DFT results

Compound; Case; Theory; Ti-N bond distance [Å]; Substrate–adsorbate bond distance d(Ti–C) [Å]
clean TiN(100) surface; "surface Ti atom (bonded to 5 N, and to C of the adsorbate; level with the adsorbate-free surface's top heavy atom) beside intact adsorbed CF3, surface coverage 0.86 nm⁻²"; r2SCAN+rVV10; 2.13; 2.27